Calculated properties

| crystal | symmetry | theory | bulk modulus B [GPa] |
|---|---|---|---|
| monoclinic SnSb2O3(TeO3) | No. 12 | r2SCAN | 18 |
| TiCd2 | P-3m1 | PBEsol | 85 |
| monoclinic Hf2O3S | No. 14 | r2SCAN | 155 |
| monoclinic Ba2YAlO5 | No. 11 | r2SCAN | 83 |
| monoclinic ZrTi8O6 | No. 10 | r2SCAN | 184 |
| monoclinic Gd2Mn2O7 | No. 4 | r2SCAN | 186 |
| Sr19O18(O2) | P4/n | r2SCAN | 78 |
| cubic Ti2MoSi | No. 216 | r2SCAN | 158 |
| tetragonal Co2IrPd7 | No. 123 | r2SCAN | 196 |
| monoclinic NaLiPtCuSn2 | No. 14 | r2SCAN | 58 |
| Pd6Se | P4/mmm | PBEsol | 174 |
| tetragonal Ti6Fe5In2 | No. 139 | r2SCAN | 104 |
| rhombohedral Sc2HfWOs4 | No. 166 | r2SCAN | 239 |
| monoclinic Ge3Se4 | No. 12 | r2SCAN+rVV10 | 56 |
| monoclinic Fe2Pt3Al | No. 11 | r2SCAN | 214 |
| monoclinic RhIr3Ge4 | No. 6 | r2SCAN | 179 |